derived from HSE06 under pressure (with r2SCAN's cells and pressures) run on rhombohedral CaMgCu2As2 (space group R-3m, rhombohedral) finished: decrease in the difference between the HSE06 minimum direct and fundamental gaps for a 1% volume expansion = 59 meV